{"formula": "Pb6SSeTe4", "sg": "P3m1", "xc": "r²SCAN+rVV10", "ΔEf [eV atom⁻¹]": -0.6}
{"formula": "Li2ZnSiTe4", "sg": "I-42m", "xc": "GGA-PBEsol", "ΔEf [eV atom⁻¹]": -0.5}
{"formula": "Mg3Se2Te", "sg": "I-4m2", "xc": "GGA-PBEsol", "ΔEf [eV atom⁻¹]": -1.1}
{"formula": "Pt4AuCu", "sg": "P4/mmm", "xc": "rev-vdW-DF2", "remark": "doubtful: it includes the strain energy of another functional's geometry", "ΔEf [eV atom⁻¹]": 0.0}
{"formula": "Ag2NiSi", "sg": "P63/mmc", "xc": "MS-PBEl", "remark": "doubtful: it includes the strain energy of another functional's geometry", "ΔEf [eV atom⁻¹]": 0.1}
{"formula": "ordered SrAl0.5In1.5", "sg": "Cm", "xc": "BLYP", "remark": "doubtful: it includes the strain energy of another functional's geometry", "ΔEf [eV atom⁻¹]": -0.4}
{"formula": "In2Al2GaN4As", "sg": "Imm2", "xc": "r²SCAN", "ΔEf [eV atom⁻¹]": -0.6}
{"formula": "SrLaAgSeTe2", "sg": "Cmcm", "xc": "LDA", "remark": "doubtful: it includes the strain energy of another functional's geometry", "ΔEf [eV atom⁻¹]": -1.3}
{"formula": "ordered K0.5Na0.5MgSn2O5F", "sg": "C2/m", "xc": "HSE", "ΔEf [eV atom⁻¹]": -2.0}
{"formula": "Mg2TiTaN4", "sg": "P2/m", "xc": "GGA-PBEsol", "ΔEf [eV atom⁻¹]": -1.4}
{"formula": "PdNb2S6", "sg": "C2/m", "xc": "r²SCAN+rVV10", "ΔEf [eV atom⁻¹]": -1.0}
{"formula": "ZrV2C2", "sg": "R-3m", "xc": "GGA-PBEsol", "ΔEf [eV atom⁻¹]": -0.6}
{"formula": "WRuCu2", "sg": "Ama2", "xc": "HSE", "remark": "doubtful: it includes the strain energy of another functional's geometry", "ΔEf [eV atom⁻¹]": 0.3}
{"formula": "ScInGaAl", "sg": "Pmmm", "xc": "LDA", "remark": "doubtful: it includes the strain energy of another functional's geometry", "ΔEf [eV atom⁻¹]": -0.4}
{"formula": "Sc2MnOs2Sn", "sg": "P-3m1", "xc": "r²SCAN+rVV10", "ΔEf [eV atom⁻¹]": -0.3}
{"formula": "Ca2PdH4", "sg": "I4/mmm", "xc": "HSE", "ΔEf [eV atom⁻¹]": -0.6}